We ran HSE on Hg4MnGa2Te8 (I-4m2) and found that its calculated minimum vertical gap between the valence and conduction bands is 1.14 eV.
When YMnSi2 (Cmcm) is calculated with r2SCAN+rVV10 (remark: the magnetic order is undecided), the highest magnetic moment on any atom is 2.26 Bohr magnetons, the saturation magnetisation μ_0M_s is 0.00 T, the abs(P(EF)) is 0.00 % and the energy of the lowest non-ferromagnetic order relative to the ferromagnetic state is -0.3 meV per magnetic atom.
When Ta2Te (P4/nmm) is calculated with r2SCAN+rVV10, the Wulff shape elongation is 1, the flatness of the Wulff construction is 4.94, the Wulff area fraction of the main facet family is 69 %, the surface energy weighted by Wulff facet area fractions is 0.59 J m⁻², the 5 nm particle formation energy is -0.105 eV atom⁻¹ and the equilibrium crystal shape (ECS) sphericity Ψ is 0.62.
When the (100) face of Ag2HgSnSe2S2 (C2, monoclinic) is calculated with HSE06, as a correction to r2SCAN+rVV10, the ionization energy of the lowest-energy surface (HSE06) is 5.57 eV and the HSE06 electron affinity is 4.80 eV.
When La4Ir6O19 (I23, cubic) is calculated with r²SCAN, the net magnetic moment μ is 0.07 Bohr magnetons per atom.
When the (001) face of SrSc2S4 (Pnma, orthorhombic) is calculated with r²SCAN, the E_surf is 0.77 J m⁻².
When Co3Ga2Ge2 (R-3m, rhombohedral) is calculated with r2SCAN+rVV10, the modulus of rigidity is 81 GPa and the E-modulus is 210 GPa.
When the (110) face of Hf3Sb (I-4, tetragonal) is calculated with RPBE (remark: on (110), with the saddle 0.46 eV below the gas), the DFT-RPBE H2O dissociation barrier starting from the gas-phase molecule is 0.00 eV.
We ran r²SCAN on the (01-15) face of SmGeO (R-3m, rhombohedral) and found that its E_surf is 0.99 J m⁻².
We ran r2SCAN+U on a neutral vacant O site in SrCo2(AsO4)2 (I41cd, tetragonal) (oxygen-rich environment) and found that its E_f is 2.85 eV.
When Zr2GaN (P63/mmc, hexagonal) is calculated with a search for surface states (r2SCAN, from the crystal's gap and with no slab) (remark: with no slab calculated), the semilocal-DFT surface bandgap is 0.00 eV.
We ran r²SCAN on Sr3Ni4As4 (Immm, orthorhombic) and found that its V/N is 19.4 Å3/atom.
We ran r²SCAN on Pt2InSn2 (P63/mmc, hexagonal) and found that its theoretical density is 11.47 g/cc, its energy relative to the most stable decomposition products is 28 meV/atom, its E_coh per atom is 4.61 eV atom⁻¹ and its total density of states (TDOS) at EF is 0.34 per eV per atom.
When W2Si (I4/mcm) (slab: large) is calculated with RPBE (remark: −2.07 eV on another face), the RPBE adsorption energy of CO is -1.832 eV.
When Bi2GeO5 (Cmc21, orthorhombic) is calculated with derived from HSE06, and from the study of self-trapping (r2SCAN, with the carrier's self-interaction removed), with any spin-orbit correction, the calculated energy gap, corrected for any spin-orbit coupling, minus the depth of the self-trapped hole (STH) state measured from the VBM is 2.42 eV.
We ran r²SCAN on the (0001) face of YScO2 (R-3m, rhombohedral) and found that its E_surf is 1.18 J m⁻².
When the (20-1) face of brannerite-type CdV2O6 is calculated with r²SCAN, the E_surf is 0.65 J m⁻².
When AgMg15Hf8O32 (Cm, monoclinic) is calculated with r²SCAN, the ΔEf is -3.12 eV atom⁻¹.
We ran r2SCAN+rVV10 on the (112) face of Cs2TiS3 (Cmcm, orthorhombic) and found that its E_surf is 0.33 J m⁻².
We ran r²SCAN on Ba3Ta5O15 (P4/mbm, tetragonal) and found that its net magnetic moment μ is 0.00 Bohr magnetons per atom.
We ran r²SCAN on LaMnFeGe2 (I-4m2) and found that its theoretical density is 6.93 g/cc, its energy relative to the most stable decomposition products is 37 meV/atom, its E_coh per atom is 4.45 eV atom⁻¹ and its total density of states (TDOS) at EF is 0.20 per eV per atom.
When the (211) face of Ga3Ge (Fm-3m, cubic) is calculated with RPBE (remark: on (211), next to Ga), the DFT-RPBE CO2 dissociation barrier starting from the gas-phase molecule is 1.768 eV and the RPBE transition-state energy for CO2 dissociation is 1.77 eV.
We ran r2SCAN+rVV10 on K2PtAs2Se6 (P-3, trigonal) and found that its V/N is 26.7 Å3/atom.
We ran HSE on orthorhombic perovskite SrHfO3 (Pnma, orthorhombic) and found that its minimum vertical separation between the two lowest conduction bands near the CBM (HSE06, up to 5 eV) is 0.03 eV.
When the (010) face of CsSCN (Pnma, orthorhombic) is calculated with r²SCAN, the E_surf is 0.12 J m⁻².
When Li2ZnSnS4 (Pc) is calculated with HSE06's gap, shifted by Allen-Heine-Cardona theory (r2SCAN) and a learned potential's expansion (of a structure that only it relaxed), the renormalized bandgap at 300 K with phonons from r²SCAN is 2.98 eV.
We ran PET-MAD, on structures that it relaxed and DFT didn't on the (101) face of YNiGa (Pnma, orthorhombic) (remark: on (101), with the saddle 1.04 eV below the gas) and found that its Ea(CO(g) dissociative adsorption, MLIP//MLIP) is 0.00 eV.
We ran r2SCAN, from the elastic constants on AlGeO3 (P-31m, trigonal) and found that its longitudinal elastic wave velocity of the polycrystalline aggregate is 7.69 km s⁻¹, its polycrystalline transverse sound velocity is 4.28 km s⁻¹ and its ΘD (elastic) is 608 K.
We ran r²SCAN on CaTi2N3 (Immm) and found that its surface energy of the most stable facet and termination in the N-rich limit is 1.20 J m⁻² and its work function Φ for the most stable facet and termination at the N-rich limit is 1.96 eV.
When KDyZnO3 (Cmcm, orthorhombic) is calculated with HSE, the V/N is 16.5 Å3/atom.
When Y15RuAu16 (Fm-3m, cubic) is calculated with r²SCAN, the frequency of the lowest-lying optic mode at the zone centre is 6 cm⁻¹ and the maximum zone-center phonon frequency without the nonanalytic correction is 185 cm⁻¹.
We ran HSE on Mg7MnTa16O48 (Fmmm) and found that its ΔEf is -2.95 eV atom⁻¹.